one Y atom on a free-standing 1H-WS2 sheet with an O impurity on one S site of the upper surface, at the transition state for passing through by r2SCAN+rVV10 -> z − z_mid, with z_mid the mid-plane of the sheet 0.78 Å, Bader partial charge of yttrium 1.69 e, site-projected moment of Y (Hirshfeld scheme) 0.18 μ_B, N↑ − N↓ 1 μ_B, nearest-neighbour Y–O distance 2.01 Å, nearest-neighbour Y–W distance 2.55 Å